DFT results

Calculations on a slab model of the (110) surface of Cs₂PtBr₆ (~8 Å thick, indexed on the ordered crystal's axes) with HSE06@PBE yield a calculated band gap of 2.75 eV.

Calculations on Te substituting for As in InAl3AsPSb2 (space group Pmm2) (1 in 4) with PET-MAD-S 1.6 (machine-learned potential) yield a substitution energy of 0.10 eV.

Calculations on a neutral tellurium vacancy (site 4 of 4) in ordered W₀.₂₅Mo₀.₇₅Te₂ (space group P6̄m2) (36-atom simulation cell, with respect to the elemental phases) with r2SCAN meta-GGA (remark: doubtful: it includes the strain energy of another functional's geometry) yield a defect formation energy of 1.76 eV.

With DFT (PBEsol), we obtain for MgCdGa₄O₈ (space group F4̄3m) a lattice constant a of 8.511 Å, a density of 5.857 g/cm³, a mean distance to the nearest neighbour of 2.009 Å and a mean distance from Ga to its 6 nearest neighbours of 2.010 Å.

With MS2, we obtain for a two-dimensional (2D) nanosheet of ordered Ga₀.₅Al₀.₅Te (space group P3m1) (N = 2 layers) an ionization potential of 5.46 eV.

Calculations on a slab model of the (001) surface of Fe₃Ni₂ (approximately 13 Å in thickness, {100}-oriented in the parent tetragonal frame, palladium in place of the outermost nickel) with DFT (PBEsol) yield a density of states within about 0.2 eV of the Fermi level of 0.802 states/eV per atom, a spin polarisation near the Fermi level of -52.82 % and a largest spin moment on one atom of 2.803 μB.

With HSE06+D3(BJ), we obtain for a slab model of the (111) surface of Ag₂O (~11 Å thick, outermost O replaced by Se) a calculated band gap of 1.75 eV.

Calculations on a (100)-oriented SiO₂ surface (space group Pna2₁) (5.1 Å thick film) with RPBE (remark: doubtful: it includes the strain energy of another functional's geometry) yield a surface energy of 0.63 J/m². In experiments on SiO2 (phase not stated), the mean surface energy is 0.287 J/m².